Computed values

Hf0.5Zr0.5O2:(Al,H) in the polar Pca2₁ phase, 3.12% cation-site Al and 1.56% anion-site H, zero external stress, single Zr16Hf15AlO63H SQS cell, lowest-lying free (unconstrained) switching path found, 32-f.u. cell by PBEsol (remark: not checked against measurements) => switching barrier 46.8 meV per formula unit
InN (P63mc) with Si on 6.25% of the In sites (2.0×10²¹ cm⁻³), periodic array of neutral dopants, at the undoped r2SCAN lattice, no spin-orbit coupling by r²SCAN (remark: not checked against measurements) => number of free electrons per dopant 1
clean In-adatom InN(000-1)-(2×2) surface, reaction Ga(CH3)3(g) → Ga(CH3)2* + CH3* (dissociative adsorption; Ga(CH3)2 goes to the N rest atom and CH3 to the In adatom) at an adatom and the nearest rest atom (bare In and bare N), periodic surface cell, 1.30 nm² by r2SCAN+rVV10 => Bader charge of the reacting N atom at the transition state -1.55 e, Bader charge of the reacting In atom at the transition state 1.37 e, Bader charge of the reacting Ga atom at the transition state 1.43 e, Bader charge of the reacting C atom at the transition state -0.51 e
diamond-cubic Ge (Fd-3m), Au on Ge's site, at the measured lattice, charge -2, spin 1/2, about Cs symmetry, nucleus: Au with 4 Ge at 2.42 to 2.45 Å, part of the defect, 2.45 Å from the atom with the most spin by r2SCAN on HSE06 geometries (remark: transition-metal guests' couplings missed their lab check; sensitive to the k-mesh; rough, as it's sensitive to the k-mesh; the orbital term is left out, and may be large) => isotropic ¹⁹⁷Au hyperfine coupling a -21.2 MHz, axial ¹⁹⁷Au hyperfine coupling b (A∥ = a + 2b) 14.1 MHz
a-In–Ga–Zn–O with cation ratio In:Ga:Zn = 1:1:4, Ga atom (with a share of the trapped electrons; neighbours O at 1.91, 1.91 and 1.93 Å; nearest metal Zn at 2.56 Å; 1.54 Å from the defect) at an O vacancy (charge 0; the missing O was bonded to 1 Ga and 2 Zn; nearest metals Ga at 1.5 Å, Zn at 1.7 Å, Zn at 2.2 Å, Zn at 3.1 Å and Zn at 3.2 Å) by r2SCAN ΔSCF (remark: not checked against measurements; a learned potential made the glass) => core-level Ga 2p binding-energy shift (relative to its element's mean in the defect-free film) -0.28 eV
aqueous reaction of H3PO4 with B(OH)2-OSi(OH)3 (a model cluster for borosilicate glass) that breaks the B–O bond, associative attack at 1 molar etchant, with 6 more water molecules included explicitly by r2SCAN-D4/SMD//B3LYP-D4 (remark: this method missed its lab check) => Gibbs energy barrier at 25 °C (largest rise from the reactants or any minimum reached first) 52.2 kJ/mol, log10 of the Eyring rate per bond in s⁻¹ (25 °C, 1 mol/L of etchant) 3.6
Si-terminated bare CoSi2(111) surface (outermost trilayer Si-Co-Si), I atom (in I3Ti; bonded to Ti) of reacted TiI4 (split into I3Ti (on Co and Si) and I (on Co and Si)), areal coverage of 0.91 per square nanometer by r2SCAN+rVV10 (remark: other products may be lower) => bond length I-Ti 2.63 Å, height above the adsorbate-free surface's top heavy atom 3.4 Å
bulk diffusion of As in Rh by PBEsol (remark: the same calculation in r2SCAN missed its lab check) => energy of the substitutional As above the most stable state of As there 0.00 eV, energy of the pair of substitutional As and a vacancy on Rh sites above the most stable state of As there 1.65 eV
Ta-doped Zn2SnO4 (P4122), 12.5% Ta_Sn, 1.5×10²¹ cm⁻³, periodic charge-neutral doping, pristine r2SCAN lattice constants by r²SCAN (remark: not checked against measurements) => change from spin-orbit coupling in the Fermi level's depth in the band (undoped host with as many electrons in rigid bands) 0.000 eV
gaseous W(CO)3(NH3), name: amminetricarbonyltungsten by G0W0@ωB97X-D3(BJ)//ωB97X-D3(BJ) (remark: not checked against measurements) => binding energy of occupied level 1 (counted from the highest, with levels of like energy grouped) 7.2 eV, binding energy of occupied level 2 (counted from the highest, with levels of like energy grouped) 7.4 eV, binding energy of occupied level 3 (counted from the highest, with levels of like energy grouped) 13.2 eV, binding energy of occupied level 4 (counted from the highest, with levels of like energy grouped) 13.6 eV, binding energy of occupied level 5 (counted from the highest, with levels of like energy grouped) 13.9 eV, binding energy of occupied level 6 (counted from the highest, with levels of like energy grouped) 14.3 eV
gaseous BiI2, name: bismuth diiodide by binary-encounter-Bethe (BEB) theory on G0W0 levels//ωB97X-D3(BJ) (remark: not checked against measurements) => electron-impact ionization rate coefficient (Maxwellian electrons, kT = 2 eV) 1.3e-15 m³/s, electron-impact ionization rate coefficient (Maxwellian electrons, kT = 3 eV) 8.5e-15 m³/s, electron-impact ionization rate coefficient (Maxwellian electrons, kT = 5 eV) 4.2e-14 m³/s, electron-impact ionization rate coefficient (Maxwellian electrons, kT = 10 eV) 1.7e-13 m³/s
cubic OsAl (Pm-3m, cubic), Ga impurity, chemical potentials bounded by the elemental phases or spontaneous vacancy formation, competing compounds not considered by r²SCAN (remark: this method missed its lab check; this route is in doubt) => equilibrium activation energy of diffusion by Os vacancies, from its most stable site (Os-rich) 4.55 eV, equilibrium activation energy of diffusion by Al vacancies, from its most stable site (Os-rich) 6.07 eV, equilibrium activation energy of diffusion by Os vacancies, from its most stable site (Al-rich) 3.39 eV, equilibrium activation energy of diffusion by Al vacancies, from its most stable site (Al-rich) 8.45 eV